[HSE06 on r²SCAN geometries] SiC (silicon carbide) (space group No. 186), substitutional W on the Si site at the C core of the basal 90° Shockley partial dislocation, 4H polytype, Burgers vector 1/3⟨1-100⟩, line along ⟨11-20⟩, glide plane (0001), core structure: glide set, with the double-period reconstruction, one defect per 12.3 Å of line (remark: not checked against measurements): ε(0/-1) − E_VBM in the bulk = 3.13 eV